ZrSi [#63], ideal stoichiometry by r2SCAN + transition-state theory with r2SCAN vibrations (remark: this method missed its lab check on diffusion in compounds; a lower path may exist) => Arrhenius activation energy at 300 °C of the net-transport (not tracer) diffusivity of Zr (along c) 5.62 eV, log10 of the net-transport (not tracer) diffusivity of Zr in cm²/s at 100 °C (along c) -76.0, log10 of the net-transport (not tracer) diffusivity of Zr in cm²/s at 300 °C (along c) -49.6, log10 of the net-transport (not tracer) diffusivity of Zr in cm²/s at 400 °C (along c) -42.2, prefactor of the net-transport (not tracer) diffusivity of Zr (along c) 0.7 cm²/s, activation volume of the net-transport (not tracer) diffusivity of Zr (along c) 1.22 atomic volumes
Al3Zr [#221], off-stoichiometric, +0.2 at.% Al by RPBE + transition-state theory with r2SCAN vibrations (remark: the same calculation in r2SCAN missed its lab check on diffusion in compounds; a lower path may exist) => Arrhenius activation energy at 300 °C of the net-transport (not tracer) diffusivity of Zr 3.15 eV, log10 of the net-transport (not tracer) diffusivity of Zr in cm²/s at 100 °C -40.5, log10 of the net-transport (not tracer) diffusivity of Zr in cm²/s at 300 °C -26.2, log10 of the net-transport (not tracer) diffusivity of Zr in cm²/s at 400 °C -22.1